Computed values

r2SCAN meta-GGA gives Y2MoAl3 (R-3m) (on the lattice of Sc2MoAl3) a phonon contribution to the basal-plane electrical resistivity at 300 K of 45.37 uOhm cm, a ρ_c (phonon-limited, 300 K) of 47.50 uOhm cm, an electron-phonon interaction constant lambda of 0.530 and an electron mean free path at 300 K of 4.085 nm.

r2SCAN meta-GGA gives hexagonal SrCu2Si (strontium copper silicide) (P63/mmc) a phonon contribution to the basal-plane electrical resistivity at 300 K of 11.57 uOhm cm, a ρ_c (phonon-limited, 300 K) of 39.42 uOhm cm, an electron-phonon interaction constant lambda of 0.339 and an electron mean free path at 300 K of 10.79 nm.

r2SCAN meta-GGA gives tetragonal Mo2H (molybdenum hydride) (I41/amd) (at the lattice parameters of V2H) a phonon contribution to the basal-plane electrical resistivity at 300 K of 41.66 uOhm cm, a ρ_c (phonon-limited, 300 K) of 42.81 uOhm cm, an electron-phonon interaction constant lambda of 1.435 and an electron mean free path at 300 K of 1.891 nm.

r2SCAN meta-GGA predicts that tetragonal V-Mo compound VMo (P4/mmm) (superlattice period 3 + 3) has a phonon contribution to the basal-plane electrical resistivity at 300 K of 9.225 uOhm cm, a ρ_c (phonon-limited, 300 K) of 16.83 uOhm cm, an electron-phonon interaction constant lambda of 0.478 and an electron mean free path at 300 K of 7.585 nm.

r2SCAN meta-GGA predicts that Ti4AlSiN2 (P-6m2) has a phonon contribution to the basal-plane electrical resistivity at 300 K of 19.91 uOhm cm, a ρ_c (phonon-limited, 300 K) of 61.46 uOhm cm, an electron-phonon interaction constant lambda of 0.387 and an electron mean free path at 300 K of 5.566 nm.

DFT (PBEsol) gives BaAg5 (P6/mmm) a phonon contribution to the basal-plane electrical resistivity at 300 K of 34.80 uOhm cm, a ρ_c (phonon-limited, 300 K) of 11.79 uOhm cm, an electron-phonon interaction constant lambda of 0.445 and an electron mean free path at 300 K of 7.431 nm.

r2SCAN meta-GGA predicts that tetragonal Zr-Ir-Ga compound ZrIrGa5 (P4/mmm) has a phonon contribution to the basal-plane electrical resistivity at 300 K of 23.86 uOhm cm, a ρ_c (phonon-limited, 300 K) of 58.94 uOhm cm, an electron-phonon interaction constant lambda of 0.839 and an electron mean free path at 300 K of 4.608 nm.

r2SCAN meta-GGA predicts that tetragonal Ta-Pd compound TaPd3 (I4/mmm) (at the lattice parameters of TaNi3) has a phonon contribution to the basal-plane electrical resistivity at 300 K of 4.234 uOhm cm, a ρ_c (phonon-limited, 300 K) of 5.843 uOhm cm, an electron-phonon interaction constant lambda of 0.119 and an electron mean free path at 300 K of 29.79 nm.

r2SCAN meta-GGA predicts that Mo3TiC2Sn2 (P3m1) has a phonon contribution to the basal-plane electrical resistivity at 300 K of 31.34 uOhm cm, a ρ_c (phonon-limited, 300 K) of 68.60 uOhm cm, an electron-phonon interaction constant lambda of 0.596 and an electron mean free path at 300 K of 4.098 nm.

r2SCAN meta-GGA predicts that tetragonal La-Au-Al compound LaAuAl5 (P4/mmm) has a phonon contribution to the basal-plane electrical resistivity at 300 K of 17.95 uOhm cm, a ρ_c (phonon-limited, 300 K) of 47.19 uOhm cm, an electron-phonon interaction constant lambda of 0.507 and an electron mean free path at 300 K of 8.252 nm.

r2SCAN meta-GGA predicts that Y3PdZn2 (P4/mmm) has a phonon contribution to the basal-plane electrical resistivity at 300 K of 30.46 uOhm cm, a ρ_c (phonon-limited, 300 K) of 54.25 uOhm cm, an electron-phonon interaction constant lambda of 0.449 and an electron mean free path at 300 K of 4.366 nm.

DFT (PBEsol) predicts that tetragonal ordered Zr0.25Ti0.75N (I4/mmm) has a phonon contribution to the basal-plane electrical resistivity at 300 K of 18.56 uOhm cm, a ρ_c (phonon-limited, 300 K) of 17.23 uOhm cm, an electron-phonon interaction constant lambda of 0.771 and an electron mean free path at 300 K of 3.646 nm.

r2SCAN meta-GGA predicts that Hf2Ta2CN3 (P3m1) (on the lattice of Hf2Zr2CN3) has a phonon contribution to the basal-plane electrical resistivity at 300 K of 281.5 uOhm cm, a ρ_c (phonon-limited, 300 K) of 43.44 uOhm cm, an electron-phonon interaction constant lambda of 1.285 and an electron mean free path at 300 K of 1.800 nm.

r2SCAN meta-GGA predicts that tetragonal Y-Zr-Rh compound YZr2Rh3 (P4/mmm) has a phonon contribution to the basal-plane electrical resistivity at 300 K of 33.17 uOhm cm, a ρ_c (phonon-limited, 300 K) of 39.78 uOhm cm, an electron-phonon interaction constant lambda of 0.849 and an electron mean free path at 300 K of 3.405 nm.

r2SCAN meta-GGA gives tetragonal Zr-Ru-Pd compound Zr4RuPd (P4/mmm) a phonon contribution to the basal-plane electrical resistivity at 300 K of 27.18 uOhm cm, a ρ_c (phonon-limited, 300 K) of 54.77 uOhm cm, an electron-phonon interaction constant lambda of 0.591 and an electron mean free path at 300 K of 5.034 nm.

DFT (PBEsol) gives tetragonal Au-Ag compound Au3Ag (I4/mmm) a phonon contribution to the basal-plane electrical resistivity at 300 K of 2.873 uOhm cm, a ρ_c (phonon-limited, 300 K) of 2.608 uOhm cm, an electron-phonon interaction constant lambda of 0.162 and an electron mean free path at 300 K of 34.61 nm.

r2SCAN meta-GGA gives trigonal Pt-Zn-Sn compound Pt2Zn2Sn (P-3m1) a phonon contribution to the basal-plane electrical resistivity at 300 K of 12.41 uOhm cm, a ρ_c (phonon-limited, 300 K) of 22.54 uOhm cm, an electron-phonon interaction constant lambda of 0.581 and an electron mean free path at 300 K of 7.402 nm.

r2SCAN meta-GGA gives tetragonal Ba-Mg-Ga compound BaMgGa (P4/nmm) (at the lattice parameters of BaMgSi) a phonon contribution to the basal-plane electrical resistivity at 300 K of 42.63 uOhm cm, a ρ_c (phonon-limited, 300 K) of 627.2 uOhm cm, an electron-phonon interaction constant lambda of 0.599 and an electron mean free path at 300 K of 3.492 nm.

r2SCAN meta-GGA predicts that Hf2CAs (R3m) has a phonon contribution to the basal-plane electrical resistivity at 300 K of 34.69 uOhm cm, a ρ_c (phonon-limited, 300 K) of 69.22 uOhm cm, an electron-phonon interaction constant lambda of 0.607 and an electron mean free path at 300 K of 3.528 nm.

r2SCAN meta-GGA gives tetragonal Ru4Zn2SnGe (ruthenium zinc tin germanide) (P4/mmm) (at the lattice parameters of Ru4Zn2GaGe) a phonon contribution to the basal-plane electrical resistivity at 300 K of 12.30 uOhm cm, a ρ_c (phonon-limited, 300 K) of 13.63 uOhm cm, an electron-phonon interaction constant lambda of 0.386 and an electron mean free path at 300 K of 5.766 nm.

DFT (PBEsol) predicts that HfCu2Al (P63/mmc) (on the lattice of TiCu2Al) has a phonon contribution to the basal-plane electrical resistivity at 300 K of 19.79 uOhm cm, a ρ_c (phonon-limited, 300 K) of 15.41 uOhm cm, an electron-phonon interaction constant lambda of 0.216 and an electron mean free path at 300 K of 11.16 nm.

DFT (PBEsol) gives trigonal ZrMoN2 (zirconium molybdenum nitride) (P312) a phonon contribution to the basal-plane electrical resistivity at 300 K of 62.45 uOhm cm, a ρ_c (phonon-limited, 300 K) of 69.84 uOhm cm, an electron-phonon interaction constant lambda of 0.623 and an electron mean free path at 300 K of 4.012 nm.

DFT (PBEsol) gives ScSb (P63/mmc) (at 2 GPa) a phonon contribution to the basal-plane electrical resistivity at 300 K of 14.24 uOhm cm, a ρ_c (phonon-limited, 300 K) of 24.31 uOhm cm, an electron-phonon interaction constant lambda of 0.103 and an electron mean free path at 300 K of 23.88 nm.

r2SCAN meta-GGA gives trigonal Sc-Ag-Ga compound Sc2AgGa3 (P3m1) a phonon contribution to the basal-plane electrical resistivity at 300 K of 22.36 uOhm cm, a ρ_c (phonon-limited, 300 K) of 67.01 uOhm cm, an electron-phonon interaction constant lambda of 0.152 and an electron mean free path at 300 K of 13.39 nm.